Relaxed structures from a DFT study of these cases:
- solid Os3(CO)10ClH; molecular crystal
- gaseous Os3(CO)10ClH

They can include metastable forms, forms that only their symmetry keeps from distorting, and reference structures, such as a clean host or a free molecule. Many lattices were held, and may come from another functional.

The crystal (Os3(CO)10ClH), relaxed in rev-vdW-DF2 with the lattice free:
{"group": "P-1", "cell": {"a": 7.772, "b": 8.729, "c": 13.52, "alpha": 94.96, "beta": 102.95, "gamma": 110.17}, "sites": [["C", "2i", 0.0448, 0.8547, 0.3605], ["C", "2i", 0.0519, 0.7934, 0.1625], ["C", "2i", 0.1344, 0.6902, 0.8856], ["C", "2i", 0.2196, 0.4918, 0.2686], ["C", "2i", 0.2235, 0.3234, 0.0905], ["C", "2i", 0.2808, 0.1818, 0.8058], ["C", "2i", 0.3422, 0.2675, 0.4229], ["C", "2i", 0.3782, 0.0778, 0.1599], ["C", "2i", 0.3991, 0.6321, 0.6968], ["C", "2i", 0.4992, 0.9626, 0.6342], ["Cl", "2i", 0.0748, 0.8244, 0.6771], ["H", "2i", 0.0365, 0.9473, 0.8729], ["O", "2i", 0.0787, 0.7997, 0.434], ["O", "2i", 0.0866, 0.6965, 0.1141], ["O", "2i", 0.2623, 0.6615, 0.93], ["O", "2i", 0.2664, 0.5171, 0.6964], ["O", "2i", 0.2955, 0.6214, 0.3212], ["O", "2i", 0.3088, 0.3552, 0.0297], ["O", "2i", 0.3267, 0.3281, 0.4983], ["O", "2i", 0.3779, 0.0226, 0.0787], ["O", "2i", 0.4262, 0.0439, 0.5925], ["O", "2i", 0.4417, 0.264, 0.8298], ["Os", "2i", 0.0098, 0.0532, 0.7607], ["Os", "2i", 0.0865, 0.2735, 0.1901], ["Os", "2i", 0.382, 0.1736, 0.2968]]}

A free molecule (10 C, 1 Cl, 1 H, 10 O and 3 Os atoms), relaxed in rev-vdW-DF2:
25
pbc="F F F"
O 0.643 -3.123 1.42
O -1.509 1.001 -2.702
O -3.277 -2.562 -0.622
O 0.857 -2.8 -3.018
O 3.61 -1.617 -0.804
O 1.624 1.606 -3.007
O 3.653 2.777 0.736
O -0.925 3.041 3.39
O -3.266 1.888 -0.171
O -2.615 -1.257 2.806
H 0.27 1.811 0.285
C 0.23 -2.382 0.633
C -1.131 0.188 -1.969
C -2.234 -2.055 -0.675
C 0.339 -2.204 -2.168
C 2.865 -0.763 -0.557
C 1.605 1.219 -1.912
C 2.872 1.971 0.449
C -0.857 2.186 2.611
C -2.342 1.447 0.377
C -1.961 -0.484 2.241
Cl 1.289 -0.06 2.23
Os -0.506 -1.209 -0.753
Os 1.618 0.619 -0.126
Os -0.853 0.761 1.307

A free molecule (10 C, 1 Cl, 1 H, 10 O and 3 Os atoms), relaxed in rev-vdW-DF2:
25
pbc="F F F"
O -3.267 1.238 0.011
O 1.303 -2.958 -0.359
O -2.328 -2.053 -2.835
O -2.57 -2.734 1.895
O -1.714 0.463 3.633
O 1.755 -2.007 2.666
O 2.524 2.301 3.159
O 2.794 3.06 -2.115
O 2.042 -1.201 -2.933
O -1.348 1.491 -3.509
H 1.762 0.545 0.169
C -2.438 0.434 -0.062
C 0.412 -2.22 -0.298
C -1.872 -1.662 -1.842
C -2.023 -2.086 1.103
C -0.853 0.495 2.857
C 1.285 -1.04 2.227
C 1.782 1.678 2.523
C 2.002 2.294 -1.757
C 1.516 -0.39 -2.289
C -0.57 1.291 -2.673
Cl -0.314 2.538 0.349
Os -1.112 -1.001 -0.201
Os 0.543 0.557 1.555
Os 0.688 0.963 -1.273
